Computed values

## isolated slab with 6 metal-atom layers built from bulk P42/nmc Hf0.5Zr0.5O2 in the (001) orientation, indexed on a 3.6 × 3.6 × 5.2 Å cell, Hf and Zr in alternate planes, at +3% biaxial strain, bare, held to its symmetry
r²SCAN+rVV10 results
remark: not checked against measurements; keeps its phase only while its symmetry is held
mean bond length in cation layer 1 (counted from the surface, mean of both faces): 2.071 Å
mean bond length in cation layer 2 (counted from the surface, mean of both faces): 2.123 Å
mean bond length in cation layer 3 (counted from the surface, mean of both faces): 2.147 Å

## Cu(110) surface carrying 11.2 adsorbed bromine atoms per nm², with no termination before adsorption, removal of one surface atom as Cu(g), 0.72 nm² surface cell
rev-vdW-DF2//r²SCAN+rVV10 results
remark: not checked against measurements; a rebuilt layer, which a real surface needn't reach; an upper bound
removal energy (at the easiest site found, with any ligands taken from the surface): 3.73 eV

## CH3C(CH)NH(ads) on CoSi2(111) with Si termination
optB88-vdW//rev-vdW-DF2 results
remark: the same calculation in rev-vdW-DF2 missed its lab check
formation energy (against CH4(g), NH3(g) and H2(g)): 2.08 eV

## the gas-phase reaction Cu(acac)(thf) → Cu(acac) + THF, acac: acetylacetonato, thf: tetrahydrofuran
PBE0-D3(BJ) results
Cu-O distance to the leaving ligand in the reactant: 1.939 Å
total Wiberg-Mayer bond order to the leaving ligand: 0.22
relaxed force constant of the bond that breaks: 111 N/m
Bader charge on the leaving ligand in the reactant: 0.07 e
electronic dissociation energy to unrelaxed fragments: 111 kJ/mol

## methylated amorphous SiO2 (a model of SiOCH), with 2.8 Si-CH3 and 1.4 OH per nm², benzoic acid adsorbed, 1.45 nm² cell, gas at 10 Pa
transition-state theory on rev-vdW-DF2//r²SCAN+rVV10 results
remark: not checked against measurements; one patch of a glass that a learned potential made; the slab may have a lower form
log10 of the equilibrium fractional coverage by the intact molecule, ignoring reactions (250 °C): -6.9

## cod/Ru(0001), 1.59 nm² cell, cod: 1,5-cyclooctadiene
rev-vdW-DF2 results
remark: a forced packing, past saturation
work function (3.8 per nm²): 3.76 eV
mean Bader charge per adsorbate (3.8 per nm²): -0.35 e
work function (4.4 per nm²): 3.67 eV
mean Bader charge per adsorbate (4.4 per nm²): -0.36 e

## gas-phase reaction HfI4 + Si(OH)3(Si(OH)3) → Hf(Si(OH)3)I3 + SiI(OH)3, second reactant: a molecular model of an oxygen vacancy, which is an Si-Si bond; surface modeled: silica
ωB97M-V//ωB97X-D3(BJ) results
remark: another of the model's groups binds in the highest saddle, which may lie too low
Eckart tunneling factor at the highest transition state (100 °C): 1
Eckart tunneling factor at the highest transition state (200 °C): 1
Eckart tunneling factor at the highest transition state (300 °C): 1
Eckart tunneling factor at the highest transition state (400 °C): 1

## the intermediate in the aqueous cleavage of the Si-Br bond of Si(SiH3)3-Br (a cluster model of silicon after a halogen's etch) by water, 3 further explicit waters, in pure water, associative path; at this point: adduct
ωB97M-V/SMD//B3LYP-D4 results
Si-Br Wiberg bond order (bond to the leaving group): 0.28
intrinsic atomic orbital charge on the central Si: 0.33 e
intrinsic atomic orbital charge on the leaving Br: -0.68 e
Si-O Wiberg bond order (new bond): 0.47

## clean (110) surface of tungsten, reaction Hf(OtBu)4 → C16H35HfO4* + H* (by C-H scission; Hf(OtBu)4 = tetrakis(tert-butoxo)hafnium) at a full inhibitor layer of acetylacetone (enol) (bound by Hacac → C5H7O2* + ½ H2; 2.7 per nm²), less one molecule per cell,, 1.48 nm² supercell
r²SCAN+rVV10 results
reacting C-H distance at the transition state: 1.50 Å
reacting H-W distance at the transition state: 1.82 Å
reacting C-W distance at the transition state: 2.41 Å

## the reaction Al(hfac)Cl2* → AlCl2* + hfac* on Al-terminated θ-CuAl2(001), hfac: hexafluoroacetylacetonate
harmonic transition-state theory on optB88-vdW//rev-vdW-DF2 results
remark: the same calculation in rev-vdW-DF2 missed its lab check on barriers; DFT didn't follow the whole path
log10 of the forward rate constant in s⁻¹ (200 °C): 3.7
log10 of the forward rate constant in s⁻¹ (300 °C): 5.5
log10 of the forward rate constant in s⁻¹ (400 °C): 6.7
log10 of the reaction probability per collision from the gas (300 °C): 0.0

## P42/nmc tetragonal HfO2:(Ta,N), Ta on 12.5% of cation sites, N on 6.25% of anion sites, 0 GPa, Hf28Ta4O60N4 quasirandom supercell, single configuration
r²SCAN+rVV10 results
remark: the tetragonal cell is distorted, and is tetragonal only on average
density: 10.520 g/cm³
effective polar phonon frequency: 251 cm-1

## beta-Si3N4 (P6_3/m), P substituting for N, charge +1, spin 1/2, on the N site with 3 Si at a mean 1.73 Å, about C3h symmetry, nucleus: P with 3 Si at 2.12 to 2.13 Å, part of the defect and with the most spin
PBEsol on HSE06 geometries results
remark: this charge is never the stable one
net spin on the atom (in its Voronoi cell): 0.570 electrons